Calculated properties

[r²SCAN] Ti2NbGe2 (P4/mbm), (100) surface, 13.6 Å film: WF = 4.15 eV
[WC] CoTeI, atomically thin sheet: WF = 4.88 eV
[r²SCAN] ReB2-type RuB2, (10-10) face, film thickness 7.5 Å: WF = 4.95 eV
[r²SCAN] FeRuTi6 (I4/mmm, #139), (100) face, film thickness 8.5 Å: WF = 4.10 eV
[PBEsol] Sc4ZrN5 (Immm), (010) surface, 4.5 Å film: WF = 1.98 eV
[LDA] AlPd2Pt (I4/mcm, #140), (101) face, film thickness 11.1 Å: WF = 5.24 eV
[r²SCAN] Pd8AuSn2 (Immm), (001) surface, 6.0 Å film: WF = 4.92 eV
[HSE06] GaIn2Sr4 (R-3m, #166), (10-11) face, film thickness 14.3 Å: WF = 2.83 eV
[rMS-RPBEl] Zr2Hf (P6/mmm, #191), (10-10) face, film thickness 17.1 Å: WF = 3.07 eV
[PBEsol] ordered Hf0.8Zr0.2C (I4/mmm, #139), (110) face, film thickness 6.9 Å: WF = 3.97 eV
[PBEsol] Ti3CN2 (P4/nmm), (100) surface, 6.0 Å film: WF = 3.55 eV
[r2SCAN+rVV10] CoNbGe (Pnma, #62), (010) face, film thickness 7.4 Å: WF = 4.65 eV
[r²SCAN] BaMg2AgGa (I4mm), (100) surface, 4.7 Å film: WF = 2.49 eV
[PBEsol] ZrF4, neutral point defect V_F in a sheet, supercell size: 40 atoms: WF = 3.83 eV
[optPBE-vdW] InBi (P-6m2), (11-20) surface, 12.0 Å film: WF = 3.99 eV
[PBEsol] InSc2Se (P63/mmc, #194), (11-20) face, film thickness 5.4 Å: WF = 3.43 eV
[rev-vdW-DF2] InPt2Ca (P63/mmc, #194), (10-10) face, film thickness 3.9 Å: WF = 3.70 eV
[r2SCAN+SOC] Pt2IrS6 (C2/m, #12), atomically thin sheet, 1-layer-thick film: WF = 6.17 eV
[HSE06] AlGa2Ru3, (010)-cut slab, ~13 Å thick ({110} of the parent cubic lattice), outermost Ga replaced by In: WF = 4.46 eV
[PBEsol] AuSrP, (100)-cut slab, ≈8-Å-thick layer with the outermost Au substituted by Hg, indices in the ordered crystal's lattice basis: WF = 3.17 eV
[r²SCAN] Al3CuY2 (Cm, #8), (010) face, film thickness 11.1 Å: WF = 3.84 eV
[LDA] Ni3Te2Se4 (C2/m, #12), (110) face, film thickness 14.4 Å: WF = 5.25 eV
[r2SCAN+rVV10] Cr4W3V (P4/mmm, #123), (110) face, film thickness 10.5 Å: WF = 4.94 eV
[r²SCAN] La3RhAu, (110) film, about 12 Å thick (on the ordered crystal's own axes), with Y for the outermost La: WF = 3.06 eV
[PBEsol] Hg3Y (P63/mmc, #194), (0001) face, film thickness 9.7 Å: WF = 3.99 eV
[HSE06] In2Ag2MgSr (P-3m1, #164), (11-20) face, film thickness 9.4 Å: WF = 3.69 eV
[HSE06] CoLaSr (Cmcm, #63), (100) face, film thickness 3.9 Å (remark: doubtful: a label or description may not fit the structure that was computed): WF = 2.67 eV
[HSE06] SrNi2In2, (001) film, about 10 Å thick (on the ordered crystal's own axes): WF = 3.91 eV
[r²SCAN] Pd3V2 (Cmcm, #63), (001) face, film thickness 8.7 Å: WF = 4.74 eV
[PBEsol] SrPdP (P63/mmc), (11-20) surface, 4.1 Å film: WF = 3.23 eV
[HSE06] InAg2Y, (110)-cut slab, ca. 10 Å thick, outermost silver exchanged for gold: WF = 3.68 eV
[HSE06] Nb10Ge7 (P-31m, #162), (10-10) face, film thickness 13.4 Å: WF = 4.64 eV